Computed values

With HSE06, we obtain for Sr4Au4As3P [Imm2] (-0.5% biaxial strain in the (001) plane) a maximum distance from As to its first-shell neighbors of 2.508 Å and an out-of-plane strain normal to (001) of 0.292 %.

With HSE06, we obtain for In3AlSb2As2 [No. 5] (at 0.5 GPa) a maximum distance from As to its first-shell neighbors of 2.658 Å and a volumetric change of -0.906 %.

With HSE06, we obtain for In2Ga4NP4As [No. 1] (-1% isotropic strain within the (100) plane) a maximum distance from As to its first-shell neighbors of 2.631 Å and an out-of-plane strain normal to (100) of 0.771 %.

Calculations on GaAl3PAs3 [Amm2] (-1.5% biaxial strain in the (001) plane) with r2SCAN yield a maximum distance from As to its first-shell neighbors of 2.452 Å and an out-of-plane strain normal to (001) of 1.387 %.

With HSE06, we obtain for Al3B2As5 [No. 44] (+3% isotropic strain within the (100) plane) a maximum distance from As to its first-shell neighbors of 2.508 Å and an out-of-plane strain normal to (100) of -1.190 %.

With r²SCAN+D3(BJ), we obtain for As2OSeS [No. 1] (-0.8% isotropic strain within the (010) plane) a maximum distance from As to its first-shell neighbors of 2.503 Å and an out-of-plane strain normal to (010) of 0.287 %.

Calculations on InGa3N3As [No. 8] (+3% isotropic strain within the (010) plane) with r2SCAN yield a maximum distance from As to its first-shell neighbors of 2.585 Å and an out-of-plane strain normal to (010) of -1.845 %.

With r2SCAN, we obtain for In4GaAs5 [Imm2] (-3% uniaxial strain along [100]) a maximum distance from As to its first-shell neighbors of 2.648 Å and an average transverse strain of 0.773 %.

With r2SCAN, we obtain for InGa6As5Sb2 [No. 44] (-2% isotropic strain within the (001) plane) a maximum distance from As to its first-shell neighbors of 2.605 Å and an out-of-plane strain normal to (001) of 1.760 %.

With r2SCAN, we obtain for In6GaAs3Sb4 [No. 8] (at 2 GPa) a maximum distance from As to its first-shell neighbors of 2.652 Å and a volumetric change of -3.688 %.

Calculations on In3AlAs3Sb [No. 25] (at 2 GPa) with HSE06 yield a maximum distance from As to its first-shell neighbors of 2.643 Å and a volumetric change of -3.194 %.

Calculations on the cesium gold arsenide Cs2AuAs [No. 63] (at 6 GPa) with r2SCAN yield a maximum distance from As to its first-shell neighbors of 2.478 Å and a volumetric change of -18.59 %.

With r2SCAN, we obtain for Al3BP3As [No. 25] (+1.5% isotropic strain within the (001) plane) a maximum distance from As to its first-shell neighbors of 2.418 Å and an out-of-plane strain normal to (001) of -1.197 %.

Calculations on GaAl3As2PSb [No. 6] (-0.5% isotropic strain within the (001) plane) with HSE06 yield a maximum distance from As to its first-shell neighbors of 2.516 Å and an out-of-plane strain normal to (001) of 0.248 %.